Q: What does r2SCAN+rVV10 give for Ti2SSe3 in P3m1, No. 156?
A: The density of states within about 0.4 eV of the Fermi level is 0.236 states/eV per atom.